DFT results

1. Mn₄ZnS₅ (I4̄m2): r²SCAN G-modulus 21 GPa, E-modulus 56 GPa
2. MoSn₂O₆ (Cc): r2SCAN+U G-modulus 99 GPa, E-modulus 258 GPa
3. MoBe3 (Pm-3m): r²SCAN G-modulus 142 GPa, E-modulus 335 GPa
4. Y3ScO6 (R3): r²SCAN G-modulus 70 GPa, E-modulus 183 GPa